Crystal & Space group & Case & Functional & Result & measured \\
\hline
Pt$_5$Ni$_4$Cu(110) slab & P4/mmm, #123 & d$_{slab}$ = 5.7 Å & r2SCAN meta-GGA & average DOS within approximately ±0.2 eV of the Fermi level 0.962 states/eV per atom; spin polarization near the Fermi level -58.19 %; largest single-site spin moment (m$_{max}$) 1.153 μ_B & - \\
CaMg$_2$SbAs & P3m1, #156 & - & PET-OMAD-S+D3(BJ) (machine-learned potential) & atomic volume 24.1 A^3/atom & - \\
Ag3PSe4 & Pmn21 & (100) surface, 11.8 Å film & HSE12 & CBM depth below vacuum 3.80 eV & - \\
DyNiIn$_2$ & Cmcm, #63 & - & PBEsol+DMFT & maximum PM-phase persistent d-shell moment 0.032 μ_B; maximum short-time (τ = 0) d-shell moment 0.983 μ_B; quasiparticle mass enhancement 1.068 & - \\
PdNiSn & - & slab model of the (010) surface, ~9 Å thick, indexed on the ordered crystal's axes, outermost Pd replaced by Ag & GGA-PBEsol & average distance from each atom to its closest neighbor 2.575 Å; separation of the outermost nuclei along the surface normal 7.907 Å; minimum distance d$_{min}$ from a substitution site to any atom in the rest of the slab 2.720 Å & - \\
ordered Zr$_{0.5}$Ti$_{0.5}$As(11$\bar{2}$0) slab & R3m, #160 & d$_{slab}$ = 3.7 Å & BLYP & vacuum work function 3.78 eV & - \\
NiCu(001) slab & I4$_1$/amd, #141 & d$_{slab}$ = 5.2 Å & r2SCAN meta-GGA & vacuum work function 4.83 eV & - \\
BiO$_2$ & Pnna, #52 & N replacing O ($\mathrm{N_{O}}$) (2-fold site), 1/32 substitution & DFT-LDA & calculated maximum gap around the Fermi energy 0.575 eV; calculated electronic gap between occupied and empty levels 0.575 eV & undoped BiO2 (monoclinic, C2/c): optical gap 2.0 eV (powder, UV-Vis diffuse reflectance) \\
CaSc$_2$Pd$_2$(100) slab & P4/mbm, #127 & d$_{slab}$ = 3.9 Å & HSE06 hybrid DFT & calculated band-gap energy 0.00 eV & - \\
MoRuAl$_4$ & Cmmm, #65 & - & PET-OMat-S (machine-learned potential) & atomic volume 14.8 A^3/atom & - \\
Cs2MnF2Cl4 & I4/mmm & (100) surface, 6.9 Å film & GGA-PBEsol & magnetic moment 0.33 Bohr magnetons per atom & - \\
Mg$_2$Cu$_3$Ge & P6$_3$/mmc, #194 & Li replacing Mg ($\mathrm{Li_{Mg}}$), 1/12 substitution & GGA-PBEsol & ΔE$_{sub}$ -0.03 eV & - \\
CaNiAgGe(101) slab & P4/nmm, #129 & d$_{slab}$ = 11.0 Å & optB86b-vdW & average DOS within approximately ±0.2 eV of the Fermi level 0.462 states/eV per atom & - \\
Si3GeS4Se4 & P1 & - & r2SCAN+D3(BJ) & ΔH$_{mix}$ relative to SiSSe (P21/c) and GeSSe (P21/c) 0.457 meV per atom & - \\
La$_2$Pt$_2$PAsO$_2$ & P4mm, #99 & - & GGA-PBEsol & atomic volume 17.8 A^3/atom & - \\
MgPt5Ga & P4/mmm & neutral Mg vacancy, 28-atom cell & N12 & average DOS within approximately ±0.4 eV of the Fermi level 0.803 states/eV per atom & - \\